{"compound": "4H-SiC", "system": "(Si(C)–Vac(C)) defect complex, lowest formation energy configuration for each q", "method": "r2SCAN", "remark": "not checked against measurements", "relaxation volume of the defect with charge +1, electron chemical potential at the VBM [Å3]": 13.6, "relaxation volume for q = +1, EF at the CBM [Å3]": 13.9, "slope of defect formation energy vs. (001) biaxial tensile strain, charge state +1, Fermi level at VBM [meV/%]": -318, "rate of change of the formation energy with uniaxial-stress tensile strain along [100], q = +1, Fermi energy at the valence band edge, lowest value over orientations [meV/%]": -199, "formation energy change per unit tensile strain under [100] uniaxial stress, highest value over orientations, q = +1, EF at the valence band maximum [meV/%]": -19}
{"compound": "Si", "system": "(As(Si)–Se(Si)) defect complex, lowest formation energy configuration for each q", "method": "HSE06", "relaxation volume in charge state 0 [Å3]": 7.4, "dE_f/dε for biaxial strain in the (001) plane, tension positive, q = 0 [meV/%]": -57, "rate of change of the formation energy with uniaxial-stress tensile strain along [110], q = 0, lowest value over orientations [meV/%]": -60, "highest slope of formation energy vs. tensile strain among defect orientations, uniaxial stress along [110], charge 0 [meV/%]": 6}
{"compound": "Hf1 O4 Si1", "space_group": "No. 141", "system": "Be(i) center, at the lowest point of the migration energy curve", "method": "PBEsol", "remark": "not checked against measurements", "relaxation volume of the defect with charge +2, electron chemical potential at the VBM [Å3]": 3.9, "relaxation volume for q = +2, EF at the CBM [Å3]": 11.2}
{"compound": "alpha-quartz SiO2", "system": "(N(O)–S(O)) defect complex, lowest formation energy configuration for each q", "method": "r2SCAN", "remark": "not checked against measurements", "relaxation volume of the defect with charge +1, electron chemical potential at the VBM [Å3]": -2.1, "relaxation volume for q = +1, EF at the CBM [Å3]": 12.8, "slope of defect formation energy vs. (001) biaxial tensile strain, charge state +1, Fermi level at VBM [meV/%]": 55, "rate of change of the formation energy with uniaxial-stress tensile strain along [100], q = +1, Fermi energy at the valence band edge, lowest value over orientations [meV/%]": -21, "formation energy change per unit tensile strain under [100] uniaxial stress, highest value over orientations, q = +1, EF at the valence band maximum [meV/%]": 54}
{"compound": "zinc-blende ZnSe", "space_group": "F-43m", "system": "vacancy of Se next to a vacancy of Zn, in its lowest form at each charge", "method": "HSE06", "remark": "not checked against measurements", "relaxation volume of the defect with charge +1, electron chemical potential at the VBM [Å3]": 8.4, "relaxation volume for q = +1, EF at the CBM [Å3]": 20.0, "lower bound over defect orientations of the formation energy change per unit tensile biaxial strain in the (001) plane, charge +1, Fermi level at VBM [meV/%]": -51, "maximum dE_f/dε over defect orientations for biaxial tensile strain in the (001) plane, q = +1, EF at the VBM [meV/%]": -16, "rate of change of the formation energy with uniaxial-stress tensile strain along [110], q = +1, Fermi energy at the valence band edge, lowest value over orientations [meV/%]": -38, "formation energy change per unit tensile strain under [110] uniaxial stress, highest value over orientations, q = +1, EF at the valence band maximum [meV/%]": -1}
{"compound": "Ga1 N1", "system": "(Li(Ga)–H(i)) defect complex, lowest formation energy configuration for each q", "method": "DD-r2SCAN", "remark": "not checked against measurements", "relaxation volume of the defect with charge -1, electron chemical potential at the VBM [Å3]": 3.7, "relaxation volume for q = -1, EF at the CBM [Å3]": -2.3, "slope of defect formation energy vs. (001) biaxial tensile strain, charge state -1, Fermi level at VBM [meV/%]": -43, "strain sensitivity of the charged-state formation energy at the VBM, q = -1, uniaxial tensile stress along [100], signed per unit tensile strain [meV/%]": -14}
{"compound": "c-BN", "system": "Fe(i) center, at the lowest point of the migration energy curve", "method": "HSE06", "remark": "a rival form or path lies close; not checked against measurements", "relaxation volume in charge state 0 [Å3]": 16.1}
{"compound": "In1 P1", "system": "(Hf(In)–Vac(In)) defect complex, at the lowest point of the migration energy curve", "method": "PBEsol", "remark": "the same calculation in r2SCAN missed its lab check", "relaxation volume of the defect with charge -2, electron chemical potential at the VBM [Å3]": -26.1, "relaxation volume for q = -2, EF at the CBM [Å3]": -51.8}
{"compound": "monoclinic HfO2", "space_group": "P21/c", "system": "W on Hf's site next to Y on Hf's site, in its lowest form at each charge", "method": "HSE06", "remark": "not checked against measurements", "relaxation volume of the defect with charge -1, electron chemical potential at the VBM [Å3]": 4.3, "relaxation volume for q = -1, EF at the CBM [Å3]": 4.2}
{"compound": "Hf1 O4 Zr1", "space_group": "No. 7", "system": "(Sc(Hf)–Sc(Hf)) defect complex, ordered phase of the alloy, minimum-energy defect configuration at each q", "method": "HSE06", "remark": "not checked against measurements", "relaxation volume in charge state 0 [Å3]": 3.5, "dE_f/dε for biaxial strain in the (001) plane, tension positive, q = 0 [meV/%]": 2, "strain derivative of the defect formation energy under uniaxial tension along [100], charge state 0 [meV/%]": 49}
{"compound": "zinc blende ZnS", "space_group": "No. 216", "system": "Pb(Zn) center, lowest formation energy configuration for each q", "method": "HSE06", "remark": "not checked against measurements", "relaxation volume in charge state 0 [Å3]": 24.1, "dE_f/dε for biaxial strain in the (001) plane, tension positive, q = 0 [meV/%]": -93, "strain derivative of the defect formation energy under uniaxial tension along [110], charge state 0 [meV/%]": -47}
{"compound": "tetragonal rutile SnO2", "system": "Os(Sn) center, lowest formation energy configuration for each q", "method": "DD-r2SCAN", "remark": "not checked against measurements", "relaxation volume of the defect with charge +1, electron chemical potential at the VBM [Å3]": -4.3, "relaxation volume for q = +1, EF at the CBM [Å3]": 4.4}
{"compound": "rhombohedral perovskite LaAlO3", "system": "(Hf(Al)–H(i)) defect complex, lowest formation energy configuration for each q", "method": "r2SCAN", "remark": "rough, as the host's stress is far from linear; not checked against measurements", "relaxation volume in charge state 0 [Å3]": 20.0, "dE_f/dε for biaxial strain in the (001) plane, tension positive, q = 0 [meV/%]": -409, "rate of change of the formation energy with uniaxial-stress tensile strain along [100], q = 0, lowest value over orientations [meV/%]": -251, "highest slope of formation energy vs. tensile strain among defect orientations, uniaxial stress along [100], charge 0 [meV/%]": 0}
{"compound": "alpha-Al2O3", "space_group": "R-3c", "system": "C on O's site next to C on O's site, in its lowest form at each charge", "method": "DD-r2SCAN", "remark": "not checked against measurements", "relaxation volume in charge state 0 [Å3]": 8.8}
{"compound": "Al1 N1", "system": "(Ge(Al)–Mg(Al)) defect complex, lowest formation energy configuration for each q", "method": "HSE06", "remark": "the pair may not be bound; not checked against measurements", "relaxation volume of the defect with charge -2, electron chemical potential at the VBM [Å3]": 14.5, "relaxation volume for q = -2, EF at the CBM [Å3]": 0.5, "slope of defect formation energy vs. (001) biaxial tensile strain, charge state -2, Fermi level at VBM [meV/%]": -377, "rate of change of the formation energy with uniaxial-stress tensile strain along [100], q = -2, Fermi energy at the valence band edge, lowest value over orientations [meV/%]": -139, "formation energy change per unit tensile strain under [100] uniaxial stress, highest value over orientations, q = -2, EF at the valence band maximum [meV/%]": -130}
{"compound": "m-ZrO2", "system": "(Sr(Zr)–Vac(O)) defect complex, lowest formation energy configuration for each q", "method": "r2SCAN", "remark": "not checked against measurements", "relaxation volume of the defect with charge -2, electron chemical potential at the VBM [Å3]": 10.0, "relaxation volume for q = -2, EF at the CBM [Å3]": 9.8, "slope of defect formation energy vs. (001) biaxial tensile strain, charge state -2, Fermi level at VBM [meV/%]": -243, "strain sensitivity of the charged-state formation energy at the VBM, q = -2, uniaxial tensile stress along [100], signed per unit tensile strain [meV/%]": -103}
{"compound": "C", "space_group": "Fd-3m", "system": "Mg on C's site next to interstitial C, in its lowest form at each charge", "method": "r2SCAN", "relaxation volume of the defect with charge -2, electron chemical potential at the VBM [Å3]": 20.1, "relaxation volume for q = -2, EF at the CBM [Å3]": 18.4, "lower bound over defect orientations of the formation energy change per unit tensile biaxial strain in the (001) plane, charge -2, Fermi level at VBM [meV/%]": -1243, "maximum dE_f/dε over defect orientations for biaxial tensile strain in the (001) plane, q = -2, EF at the VBM [meV/%]": -539, "rate of change of the formation energy with uniaxial-stress tensile strain along [110], q = -2, Fermi energy at the valence band edge, lowest value over orientations [meV/%]": -669, "formation energy change per unit tensile strain under [110] uniaxial stress, highest value over orientations, q = -2, EF at the valence band maximum [meV/%]": -212}
{"compound": "bixbyite In2O3", "space_group": "Ia-3", "system": "Hf on In's site next to interstitial O, in its lowest form at each charge", "method": "HSE06", "remark": "not checked against measurements", "relaxation volume of the defect with charge -1, electron chemical potential at the VBM [Å3]": 6.6, "relaxation volume for q = -1, EF at the CBM [Å3]": 0.6, "lower bound over defect orientations of the formation energy change per unit tensile biaxial strain in the (001) plane, charge -1, Fermi level at VBM [meV/%]": -79, "maximum dE_f/dε over defect orientations for biaxial tensile strain in the (001) plane, q = -1, EF at the VBM [meV/%]": -66, "rate of change of the formation energy with uniaxial-stress tensile strain along [110], q = -1, Fermi energy at the valence band edge, lowest value over orientations [meV/%]": -52, "formation energy change per unit tensile strain under [110] uniaxial stress, highest value over orientations, q = -1, EF at the valence band maximum [meV/%]": 5}
{"compound": "cubic Y2O3", "space_group": "No. 206", "system": "(Zr(Y)–O(i)) defect complex, lowest formation energy configuration for each q", "method": "r2SCAN", "remark": "not checked against measurements", "relaxation volume of the defect with charge -1, electron chemical potential at the VBM [Å3]": 0.8, "relaxation volume for q = -1, EF at the CBM [Å3]": -3.5, "lower bound over defect orientations of the formation energy change per unit tensile biaxial strain in the (001) plane, charge -1, Fermi level at VBM [meV/%]": -12, "maximum dE_f/dε over defect orientations for biaxial tensile strain in the (001) plane, q = -1, EF at the VBM [meV/%]": -5, "rate of change of the formation energy with uniaxial-stress tensile strain along [110], q = -1, Fermi energy at the valence band edge, lowest value over orientations [meV/%]": -26, "formation energy change per unit tensile strain under [110] uniaxial stress, highest value over orientations, q = -1, EF at the valence band maximum [meV/%]": 21}
{"compound": "cubic Sc2O3", "space_group": "No. 206", "system": "Zn(i) center, at the lowest point of the migration energy curve", "method": "PBEsol", "remark": "not checked against measurements", "relaxation volume of the defect with charge +2, electron chemical potential at the VBM [Å3]": 7.1, "relaxation volume for q = +2, EF at the CBM [Å3]": 9.1}
{"compound": "Ge", "system": "Re(Ge) center, lowest formation energy configuration for each q", "method": "HSE06", "relaxation volume of the defect with charge -1, electron chemical potential at the VBM [Å3]": -0.4, "relaxation volume for q = -1, EF at the CBM [Å3]": -8.5, "slope of defect formation energy vs. (001) biaxial tensile strain, charge state -1, Fermi level at VBM [meV/%]": 2, "strain sensitivity of the charged-state formation energy at the VBM, q = -1, uniaxial tensile stress along [110], signed per unit tensile strain [meV/%]": 1}